Simulation summary

FeCo4Ni8 (space group C2/m), at 6 GPa / DFT (PBEsol) / longest Fe–X distance (X = first-shell neighbor): 2.441 Å / (V − V_0)/V_0: -2.378 %